Calculations on AlN with DFT (r2SCAN) yield a clamped-ion dielectric permittivity ε(∞) of 4.20. In the lab, AlN (P63mc) shows an electronic permittivity of 4.6.

With r²SCANh, we obtain for rock salt BrLi an incompressibility of 28 GPa. Experimentally, it has a bulk modulus of 23.8 GPa.

Calculations on antifluorite Mg2Pb with B3LYP yield an a of 6.889 Å. When Mg2Pb (Fm-3m) is measured, a = 6.85 Å (antifluorite).

Calculations on defect chalcopyrite ZnGa2S4 (I-4) (on the r2SCAN structure) with HLE17 yield a calculated minimum direct band gap of 3.09 eV.